First-principles data

| compound | system | method | remark | mean length of the stretching bonds [Å] | Cartesian force constant between the bond's two atoms (along the bond) [eV/Å²] | share of the named motion in the band [%] |
|---|---|---|---|---|---|---|
| α-cristobalite SiO2(101) with 4.9 single silanols per nm² | band of the Si-O stretch of O bonded to Ru and Si (one mode per cell) at the reacting site after the step O-H* + RuCp2 → O-Ru(C5H5)* + CpH, 1.6 nm² cell | r²SCAN+rVV10 | the product may have lower forms | 1.592 | 31.0 | 79 |